reaction SiH* → H* + Si* on Si-terminated Mo<sub>3</sub>Si(110) by rev-vdW-DF2 -> Si-H bond length in the transition state (breaking bond) 1.86 Å, magnitude of the imaginary frequency at the transition state in the rigid-slab approximation 172 1/cm, q<sub>Bader</sub>(ads) at the TS -0.23 e, ZPE correction to E<sub>a</sub>,fwd -0.06 eV
transfer of one hydrogen atom from AlH(CH<sub>3</sub>)<sub>2</sub>* to the surface, leaving Al(CH<sub>3</sub>)<sub>2</sub>*, on NiAl(110) (Al/Ni-terminated, 8.5 preadsorbed CO/nm²), 0.94 nm² of surface per periodic cell by rev-vdW-DF2 -> Al-H bond length in the transition state (breaking bond) 2.35 Å, magnitude of the imaginary frequency at the transition state in the rigid-slab approximation 44 1/cm, q<sub>Bader</sub>(ads) at the TS 0.34 e, ZPE correction to E<sub>a</sub>,fwd -0.03 eV
Si(100) (2×1) surface with two H per dimer, one on each dimer atom, reaction Si-H* + MoO2Cl2 → Si-Cl* + MoHO2Cl (ligand's swap with surface hydrogen), cell cross-section 1.18 nm² parallel to the surface by HSE06-D3(BJ)//r2SCAN+rVV10 with a ωB97M-V cluster correction (remark: not checked against measurements) -> binding energy before reaction (negative if bound) -0.60 eV, ΔE<sub>rxn</sub> from the separated reactants to the separated products 0.31 eV, energy of reaction from isolated reactants to adsorbed products, before any product desorbs -0.31 eV, energy required to desorb the gaseous product 0.61 eV
2H-S<sub>2</sub>W (P6<sub>3</sub>/mmc, no. 194), P<sub>i</sub> center by r2SCAN+rVV10 with HSE06 band edges (remark: a lower state may be missing) -> maximum stable charge state 0.00 e, lower limit of the stable charge states -1 e
third intermediate in the aqueous cleavage of the Si-N bond of Si(OH)3-NH2 (a cluster model of silicon nitride) by F⁻, 4 further explicit waters, etchant at 1 mol/L, associative path; at this point: adduct by B3LYP-D4/C-PCM -> Si–N distance to the leaving group 2.013 Å, d(Si–F) of the new bond 1.733 Å, angle subtended at the central atom by the added group and the leaving group 172 degrees
amorphous SiO2 with 4.1 OH per nm², reaction O-H* + HfCp(NMe2)3 → O-Hf(C5H5)(NMe2)2* + HNMe2 (HfCp(NMe2)3 = (cyclopentadienyl)tris(dimethylamido)hafnium) at a full inhibitor layer of pivalic acid (bound by tBuCOOH + OH* → C5H9O2* + H2O; 2.8 per nm²), 1.45 nm² cell, gas at 10 Pa by transition-state theory on ωB97M-V//r2SCAN+rVV10 (remark: not checked against measurements; a spectator ligand has slipped on or left its metal; one patch of a glass that a learned potential made; the slab has a lower form; with estimated vibrations) -> Arrhenius parameter E<sub>a</sub> for the rate constant from the adsorbed state at 250 °C 1.40 eV, base-10 logarithm of the unimolecular rate constant from the adsorbed state in s⁻¹ at 250 °C -4.4, log10 of the back-reaction rate constant in s⁻¹ at 250 °C 7.9, log10 of the reaction probability at 250 °C -14.3
intermediate in the aqueous cleavage of the Si-O bond of Si(OH)3-OSiH3 (a cluster model of SiO2) by HO2⁻ (keeping its O-O bond), 3 further explicit waters, etchant at 1 mol/L, associative path; at this point: adduct by B3LYP-D4/C-PCM -> Si–O distance to the leaving group 1.732 Å
Au<sub>4</sub>Sc (I4/m, no. 87), at the r2SCAN equilibrium geometry by LAK + Boltzmann transport with a constant relaxation time (remark: the same calculation in r2SCAN missed its lab check on Hall coefficients for a constant mean free path; a component's sign depends on the scattering that is assumed) -> ordinary low-field Hall coefficient R<sub>H</sub> for B ∥ a at 295 K (negative for electrons) 2.93 ×10⁻¹⁰ m³/C, ordinary weak-field Hall coefficient at 295 K with the field along the c axis (negative for electron-like carriers) -0.522 ×10⁻¹⁰ m³/C, orientationally averaged weak-field ordinary Hall coefficient at 295 K 1.78 ×10⁻¹⁰ m³/C
dissociation of adsorbed PH<sub>2</sub> into adsorbed PH and H on the Al/Co-terminated CoAl(110) surface by harmonic transition-state theory on r2SCAN+rVV10//rev-vdW-DF2 (remark: the same calculation in rev-vdW-DF2 missed its lab check on barriers; the slab's lower magnetic state isn't used) -> log₁₀ of the forward rate constant k<sub>f</sub> (s⁻¹) at 200 °C 10.7, log₁₀ of the forward rate constant k<sub>f</sub> (s⁻¹) at 300 °C 11.2, log₁₀ of the forward rate constant k<sub>f</sub> (s⁻¹) at 400 °C 11.5, log10 of the reverse rate constant in s⁻¹ at 300 °C, per site at unit coverages 6.5
Si–N bond rupture in the Si(OSiH<sub>3</sub>)(NH<sub>2</sub>)<sub>2</sub>-NHSiH<sub>3</sub> cluster model of silicon oxynitride on reaction with H2O in aqueous medium, 3 additional explicit water molecules, pure water, associative mechanism by LC-ωPBE-D3(BJ)/SMD//B3LYP-D4 (remark: this method missed its lab check) -> G<sub>rel</sub> of the product complex (25 °C, reference: infinitely separated reactants) -37.8 kJ mol⁻¹
180° wall with an (010) wall plane in the polar o-phase (Pca2_1) of HfO<sub>2</sub>, with the tetragonal pattern reversed and the polar layers in register, which is locally Pbca by r2SCAN+rVV10 (remark: not checked against measurements) -> domain wall energy density -38.5 mJ/m², barrier for the whole wall to move one step, with oxygen staying in its cation tetrahedron 607.5 mJ/m², threshold electric field for barrierless motion of the entire domain wall at 0 K (O stays in its cation tetrahedron) 37 MV/cm, cross-wall polarization change (O staying in its cation tetrahedron) 108.0 μC/cm², excess thickness due to the domain wall -3 pm
regular Al-O bond near the a-Al<sub>2</sub>O<sub>3</sub>/a-In<sub>3</sub>GaZn<sub>2</sub>O<sub>8</sub> interface, 0.0 Å into the amorphous Al2O3 from interface 1, total charge 0, reaction: among the atoms of Al-O + H2, a step that breaks In-O, In-O, Zn-O, O-Al, O-Al, Al-O and H-H and forms Ga-H, Ga-O, In-H, Zn-O, Zn-O, O-Al, O-H and Al-O by HSE06 + transition-state theory with a kT/h prefactor (remark: one path at one site in one model; a more direct path may be much lower; may include a change elsewhere in the stack; more than one step, with one saddle converged; not checked against measurements) -> base-10 logarithm of the zero-point-corrected forward rate in s⁻¹ at 125 °C -19.0, base-10 logarithm of the zero-point-corrected forward rate in s⁻¹ at 400 °C -5.7, log10 k_−1 (k_−1 in s⁻¹, reverse step, ZPE-corrected) at 125 °C -13.6, log10 k_−1 (k_−1 in s⁻¹, reverse step, ZPE-corrected) at 400 °C -2.6
HfO<sub>4</sub>Zr (Pc, no. 7), (H<sub>i</sub> + La<sub>Hf</sub>) complex, polar orthorhombic phase, Hf and Zr in alternate (001) planes, charge 0, C1 symmetry, local vibrational mode: the highest of 2, mainly a stretch of O-H by r²SCAN -> H→D isotope shift of the defect's harmonic vibrational frequency -977.0 1/cm, ratio of harmonic wavenumbers before and after replacing the H atom in the defect with deuterium 1.376, harmonic isotopic shift on replacing ¹⁶O with ¹⁸O at a site 0.97 Å from the defect's H -11.0 1/cm
the reaction CH3C(C)CH3* → CH3C(C)CH2* + H* on Al-terminated γ-TiAl(110) by rev-vdW-DF2 -> C-H bond length in the transition state (breaking bond) 1.75 Å, magnitude of the imaginary frequency at the transition state in the rigid-slab approximation 815 1/cm, q<sub>Bader</sub>(ads) at the TS -2.27 e, ZPE correction to E<sub>a</sub>,fwd -0.16 eV
SiO<sub>2</sub> on 4H-SiC(0001) and (000-1) (model 2), Si atom (bonded to 4 O at 1.59 to 1.63 Å; 5.5 Å into the amorphous SiO2 from the interface at the C face (000-1) of 4H-SiC) in a stack by r2SCAN ΔSCF on HSE06 geometries (remark: atoms' shifts narrowly missed their lab check; one small model of the interface; the frozen core made Si's shifts 12% too large in test molecules; includes this model's interface dipole) -> ΔE<sub>B</sub>(Si 2p) referenced to the average line position inside the 4H-SiC layer 2.74 eV
polar orthorhombic (Pca21) Hf0.5Zr0.5O2 with Er on 6.25% of the cation sites and compensating vacancies on 1.56% of the O sites, (001) film at 0% biaxial strain, one quasi-random Hf15Zr15Er2O63 cell by GGA-PBEsol (remark: not checked against measurements) -> a-axis length 5.252 Å, b-axis lattice parameter 5.049 Å, unit-cell parameter c 5.083 Å